First-principles data

crystal & symmetry & system & functional & Bader charge of one Zr atom 3.0 Å from the defect center [e] & Bader charge of one Hf atom 3.1 Å from the defect center [e] & average Bader charge of 2 O atoms 3.1 Å from the defect center [e] & Bader charge of one O atom 3.2 Å from the defect center [e] & Bader charge of one O atom 3.4 Å from the defect center [e] & average Bader charge of 2 O atoms 3.5 Å from the defect center [e] \\
\hline
ordered Hf0.5Zr0.5O2 & Pc, No. 7 & Sc-F pair (Sc(Hf)–F(O)), polar orthorhombic phase, Hf and Zr in alternate (001) planes, charge 0, on the O site with 2 Hf at 2.04 to 2.13 Å and 1 Zr at 2.17 Å & r2SCAN & 2.67 & 2.66 & -1.31 & -1.33 & -1.34 & -1.33 \\